Calculated properties

Ta3Cu (Cmmm, No. 65) | r2SCAN meta-GGA | calculated band-gap energy: 0.00 eV
MgSnF6 (R-3) | GW (G0W0 from r2SCAN) | calculated band-gap energy: 10.09 eV
chalcopyrite LiInTe2 (I-42d), +0.8% biaxial strain in the (110) plane | HSE06 hybrid DFT | calculated band-gap energy: 2.24 eV; vs experimental value: unstrained LiInTe2 (tetragonal, I-42d): band gap 1.5 eV (direct)
AuAgCl6 (P312), +2.25% shear strain between [0001] and [1-100] | HSE06 hybrid DFT | calculated band-gap energy: 0.81 eV
Sc2InAl3N6 (P3m1, No. 156) | r2SCAN meta-GGA | calculated band-gap energy: 1.63 eV
Ruddlesden-Popper Ba2ZrO4 | mBJ | calculated band-gap energy: 4.02 eV
Sr2LaFe3O9 (P-3m1, No. 164) | HSE06 hybrid DFT | calculated band-gap energy: 0.00 eV
CsCl-type PdIn, uniaxial strain ∥ [111]: +0.75% | HSE06 hybrid DFT | calculated band-gap energy: 0.00 eV; vs experimental value: unstrained PdIn (B2, Pm-3m): band gap 0 eV (a metal, no gap)
Sc2Ni2Ge (Immm), +2% biaxial strain in the (010) plane | HSE06 hybrid DFT | calculated band-gap energy: 0.00 eV
GaAl2As3 (Imm2, No. 44), under an applied pressure of 3 GPa | HSE06 hybrid DFT | calculated band-gap energy: 2.04 eV
Al7As6Sb (R3m, No. 160) | HSE06 hybrid DFT | calculated band-gap energy: 1.14 eV
CsLiSnBr4Cl2 (C2) | r2SCAN meta-GGA | calculated band-gap energy: 2.63 eV
CaLaPdAu (Amm2, No. 38) | HSEsol | calculated band-gap energy: 0.00 eV
Ca2Ga2Al2Se3S5 (P1, No. 1) | HSE06 hybrid DFT | calculated band-gap energy: 2.33 eV
PbZn4Te2Se3 (Cm, No. 8) | r2SCAN meta-GGA | calculated band-gap energy: 1.65 eV
Ca2RhZn3 (R-3m) | vdW-DF-C09 | calculated band-gap energy: 0.00 eV
PoTe3Se8 (P2/m) | HSE06+D3(BJ) | calculated band-gap energy: 0.54 eV
V2CSn (R-3m, No. 166) | PBEsol+DMFT | calculated band-gap energy: 0.00 eV
InGa5As5Sb (P3m1, No. 156) | DFT (PBEsol) | calculated band-gap energy: 0.00 eV
MoRuIrO6 (P3m1), +1% biaxial strain in the (0001) plane, other dimensions held | PBEsol+U | calculated band-gap energy: 0.00 eV
AuZrPO5 (C2/c, No. 15) | HSE06 hybrid DFT | calculated band-gap energy: 3.95 eV
AgSF6 (Fm-3m, No. 225) | HSE06 hybrid DFT | calculated band-gap energy: 0.00 eV
BaCa2C3N6 (C2/m, No. 12) | HSE06 hybrid DFT | calculated band-gap energy: 4.55 eV
Ti3Ag5 (Amm2, No. 38) | DFT (PBEsol) | calculated band-gap energy: 0.00 eV
MgTiRuIr (F-43m, No. 216), +2% (111) biaxial strain, out-of-plane dimension fixed | DFT (PBEsol) | calculated band-gap energy: 0.00 eV
MgZn2S2Te (P3m1) | HISS | calculated band-gap energy: 1.84 eV
TaVSi2SbP (P4mm, No. 99) | HSE06 hybrid DFT | calculated band-gap energy: 0.00 eV
InGa2PAs2 (I-4m2, No. 119) | HSE06 hybrid DFT | calculated band-gap energy: 1.17 eV
CuZn2GaTe4 (I-42m, No. 121), (100) in-plane biaxial strain of -1.6% | DFT (PBEsol) | calculated band-gap energy: 0.73 eV
LaBrClI (Pm, No. 6) | WC | calculated band-gap energy: 2.50 eV
PdSe2Br2Cl4 (P-1), at 6 GPa | HISS+SOC (remark: doubtful: the cells may differ in a second way, such as a distortion that only some of them made, so their differences needn't come from the stated change) | calculated band-gap energy: 2.77 eV
AgCo2Al3 (P4/mmm, No. 123) | HSE06 hybrid DFT | calculated band-gap energy: 0.00 eV